| Compound | Symmetry | Case | Functional | Mean-field Néel temperature T_N from disordered spin configurations [K] |
|---|---|---|---|---|
| orthorhombic Fe12Ga5GeV6 | Cmmm | transition: Néel | r2SCAN disordered spins | 997 |